Simulation summary

| compound | space group | case | theory | remark | result |
|---|---|---|---|---|---|
| tetragonal SnNbMoO6 | P4_2nm | 300 K | r2SCAN+U | - | phonon thermal conductivity (κph) 20 W/(m K); phonon thermal conductivity of the isotopically pure crystal 20 W/(m K); κL at 100 nm grain size 11 W/(m K); thermal diffusivity α (lattice only) 7.6 mm²/s; CV per unit volume 2.59 MJ/(m³ K); Cv-weighted anharmonic phonon linewidth as % of frequency 1.2 |
| triclinic CsSnSe3 | P-1 | - | r2SCAN + spin-orbit coupling | The undoped crystal's own electrons and holes change the coefficient by 10 μV/K or more up to 10¹⁸ per cm³ at 900 K, and the second set's often at heavier doping and lower temperature too. Those values hang on the gap, and on giving electrons and holes the same relaxation time. r2SCAN usually makes a gap too narrow. HSE06 gives these bands a gap of 1.89 eV | undoped thermopower S at 900 K with relaxation time inversely proportional to the DOS -746 μV/K |